According to DFT-r2SCAN, germanium at the coincidence-lattice interface of copper (111) with the titanium-terminated (111) face of TiN (most stable interstitial site, one solute atom per 0.66 nm², matched at 4:3 surface cells, rotated by 30°, TiN strained by -2.4% and -2.4%) (remark: not checked against measurements; an idealized interface, with no sites tried inside the TiN) has an energy change on moving the solute from a substitutional site in bulk Cu to the segregation site of 0.36 eV.